First-principles data

With r2SCAN molecular dynamics, we obtain for the recoil ejection of O from the surface of clean monoclinic HfO2(-111) surface (kick along the outward normal to the O atom, which has 2 O-Hf bonds to the surface and is outermost, 1.31 nm² cell at 0 K, one trajectory after a recoil of 10.97 eV) an outward normal displacement of O at t = 56.59 fs of 3.54 angstrom and an outward normal displacement of O at t = 69.07 fs of 4.02 angstrom.